Calculated properties

Formula & Symmetry & Theory & Lowest direct exciton binding energy [eV] & Energy of the first bright exciton [eV] & Refractive index at λ = 589 nm from the Bethe–Salpeter equation \\
\hline
monoclinic Ba$_2$V$_2$O$_7$ & C2/m, monoclinic & HSE06+BSE & 2.316 & 3.125 & 1.911 \\